ordered Rb0.5Na0.5W3Br1.5Cl5.5 (space group R3, #146), temperature: 300 by Boltzmann equation in PET-OMat, on a structure that the potential relaxed and DFT didn't -> mean width of the phonons, as a share of their frequency, at 300 K by the Boltzmann equation in a learned potential 13.36 %
Na2 Ni1 O4 Pb1 (space group P4122, #91), temperature: 300 by Boltzmann equation in PET-OMat, on a structure that the potential relaxed and DFT didn't -> mean width of the phonons, as a share of their frequency, at 300 K by the Boltzmann equation in a learned potential 2.70 %, share of the lattice thermal conductivity that is tunnelling between modes at 300 K by the Boltzmann equation in a learned potential 10.71 %, share of the heat-carrying phonons' scattering that is by four-phonon collisions at 300 K by the Boltzmann equation in a learned potential 4.4 %, free path beyond which half of the heat is carried at 300 K by the Boltzmann equation in a learned potential 56.2 nm